Computed values

## reaction CHNH* → CH* + NH* on Si/Ti-terminated C54-TiSi2(131) (axes a < b < c)
harmonic transition-state theory on rev-vdW-DF2 results
remark: this method missed its lab check on barriers
log10 of the rate constant of the forward reaction in s⁻¹ at 200 °C: 2.1
log10 of the rate constant of the forward reaction in s⁻¹ at 300 °C: 4.1
log10 of the rate constant of the forward reaction in s⁻¹ at 400 °C: 5.6
log10 of the backward rate constant in site⁻¹ s⁻¹ at 300 °C and unit coverages: -5.6

## reaction MoO(Cp)* → Mo(Cp)* + O* on Mo(110)
harmonic transition-state theory on r2SCAN+rVV10//rev-vdW-DF2 results
remark: the same calculation in rev-vdW-DF2 missed its lab check on barriers; the barrier may be too low, as DFT didn't follow the whole path
log10 of the rate constant of the forward reaction in s⁻¹ at 200 °C: 6.8
log10 of the rate constant of the forward reaction in s⁻¹ at 300 °C: 7.8
log10 of the rate constant of the forward reaction in s⁻¹ at 400 °C: 8.5
log10 of the backward rate constant in site⁻¹ s⁻¹ at 300 °C and unit coverages: 6.9

## BBB* dissociation to B2* + B* on the RhAl(110) surface exposing both Al and Rh
harmonic transition-state theory on rev-vdW-DF2 results
remark: this method missed its lab check on barriers; the barrier may be too low, as DFT didn't follow the whole path
log10 of the rate constant of the forward reaction in s⁻¹ at 200 °C: 0.4
log10 of the rate constant of the forward reaction in s⁻¹ at 300 °C: 2.6
log10 of the rate constant of the forward reaction in s⁻¹ at 400 °C: 4.1
log10 of the backward rate constant in site⁻¹ s⁻¹ at 300 °C and unit coverages: 7.2

## Cp–SiH bond cleavage in adsorbed cyclo[CH(SiH)CHCHCHCH] on Si-terminated tetragonal MoSi2(112) (both fragments adsorbed)
harmonic transition-state theory on r2SCAN+rVV10//rev-vdW-DF2 results
remark: the same calculation in rev-vdW-DF2 missed its lab check on barriers; the surface itself rearranges; the saddle has no imaginary mode on a rigid slab
log10 of the rate constant of the forward reaction in s⁻¹ at 200 °C: 7.9
log10 of the rate constant of the forward reaction in s⁻¹ at 300 °C: 9.2
log10 of the rate constant of the forward reaction in s⁻¹ at 400 °C: 10.2
log10 of the backward rate constant in site⁻¹ s⁻¹ at 300 °C and unit coverages: 9.4

## the reaction Ta(NH)Cl4* → Ta(HCl)NCl3* on N-terminated ε-TaN(10-11)
harmonic transition-state theory on optB88-vdW//rev-vdW-DF2 results
remark: the same calculation in rev-vdW-DF2 missed its lab check on barriers; a bond is so stretched that an adsorbate may be little more than its pieces; the barrier may be too low, as DFT didn't follow the whole path; the barrier may be far too high, as the path may not begin at the reactant's lowest pose
log10 of the rate constant of the forward reaction in s⁻¹ at 200 °C: -14.3
log10 of the rate constant of the forward reaction in s⁻¹ at 300 °C: -9.4
log10 of the rate constant of the forward reaction in s⁻¹ at 400 °C: -6.0

## the reaction Ir(hfac)* → Ir* + hfac* on Ir(111), hfac: hexafluoroacetylacetonate
harmonic transition-state theory on r2SCAN+rVV10//rev-vdW-DF2 results
remark: the same calculation in rev-vdW-DF2 missed its lab check on barriers; the barrier may be too low, as DFT didn't follow the whole path; DFT didn't follow the whole path
log10 of the rate constant of the forward reaction in s⁻¹ at 200 °C: 0.2
log10 of the rate constant of the forward reaction in s⁻¹ at 300 °C: 2.4
log10 of the rate constant of the forward reaction in s⁻¹ at 400 °C: 4.0
log10 of the backward rate constant in site⁻¹ s⁻¹ at 300 °C and unit coverages: 4.8

## the reaction Al(C2H5)3Cl* → Al(C2H5)2Cl* + C2H5* on Al-terminated Al3Ti(110)
harmonic transition-state theory on r2SCAN+rVV10//rev-vdW-DF2 results
remark: the same calculation in rev-vdW-DF2 missed its lab check on barriers; an earlier saddle may be higher; only an estimate, as no saddle converged; further bonds break past the saddle
log10 of the rate constant of the forward reaction in s⁻¹ at 200 °C: 9.2
log10 of the rate constant of the forward reaction in s⁻¹ at 300 °C: 9.8
log10 of the rate constant of the forward reaction in s⁻¹ at 400 °C: 10.3
log10 of the backward rate constant in site⁻¹ s⁻¹ at 300 °C and unit coverages: 6.6

## AlH2(N(CH3)3)(a) → AlH(N(CH3)3)(a) + H(a) on nickel(111)
harmonic transition-state theory on r2SCAN+rVV10//rev-vdW-DF2 results
remark: the same calculation in rev-vdW-DF2 missed its lab check on barriers
log10 of the rate constant of the forward reaction in s⁻¹ at 200 °C: 12.9
log10 of the rate constant of the forward reaction in s⁻¹ at 300 °C: 13.0
log10 of the rate constant of the forward reaction in s⁻¹ at 400 °C: 13.1
log10 of the backward rate constant in site⁻¹ s⁻¹ at 300 °C and unit coverages: 11.9